Simulation summary

crystal & space group & case & functional & remark & change in relaxed ideal work of fracture per Si atom (energy at the new surface minus that in the bulk, negative if embrittling) [eV] & relative change in relaxed work of separation with respect to the pure crystal [%] \\
\hline
Cu & Fm-3m & cleavage through a sheet of Si on Cu sites in the (100) plane, 3.92 Si per nm² or 1 per 4 primitive cells of the plane, neutral cell, cut between atomic planes 1.79 Å apart & DFT-r2SCAN & this method missed its lab check & -0.29 & -5.3 \\